DFT results

interstitial H near the interface of Al2O3 on As-terminated In0.5Ga0.5As(001) (Al$_{2}$O$_{3}$/In$_{0.5}$Ga$_{0.5}$As(001) interface 2, lower As-terminated In$_{0.5}$Ga$_{0.5}$As face, 1.6 Å away on the In$_{0.5}$Ga$_{0.5}$As side, coordinated by 1 As (q = +1) or 1 As (q = -1)) was studied in r2SCAN (remark: one site in one model; one charge is only metastable; the same calculation in HSE06 missed its lab check), where its trap energy E$_{T}$ − E$_{V}$ for the +1/0 transition, with respect to the In$_{0.5}$Ga$_{0.5}$As valence band equals 0.39 eV.